Simulation summary

Crystal	System	Method	Remark	Result
perovskite LaScO3	(001) film at -1% biaxial strain, space group P21/m	DFT-PBEsol	not checked against measurements	strain energy relative to the stress-free cell 11.3 meV per formula unit; mean in-plane stress (positive if tensile) -2.9 GPa
a-La2O3-coated a-SiO2	O atom (bonded to 2 Si at 1.64 to 1.66 Å and 1 La at 2.78 Å; 0.5 Å into the amorphous SiO2 from the interface) in a stack	DFT-HSE06	one small model of the interface	intrinsic-atomic-orbital (IAO) charge of O (ground state) -0.90 e
aqueous conversion of [Si(C2HO4)(OH)3(H2O)] (trigonal bipyramidal, singlet, ligand bound by 1 carboxyl O, protonated at carboxyl O) to [Si(C2O4)(OH)2(H2O)2] (octahedral, singlet, ligand bound by 2 carboxyl O)	balanced by liquid water; ligand, in any protonation state: oxalate	ωB97M-V/SMD//B3LYP-D4 with no outer waters	not checked against measurements	standard Gibbs energy change at 25 °C 12.8 kJ/mol
decomposition of Mo(OH)* into MoO* and H* over the Mo/Si-terminated (110) facet of MoSi2 in its tetragonal phase	-	RPBE//rev-vdW-DF2	-	activation barrier from the adsorbed reactant 1.44 eV